Computed values

c-elemental silicon, Bi_Si-C_Si complex, defect charge -1, Cs symmetry, near-C3v geometry; r²SCAN; ⟨d(C–Si)⟩ (defect C, 3 neighbors, 64-site cell, 1 k-point): 1.898 Å; net μ_spin: 0 Bohr magnetons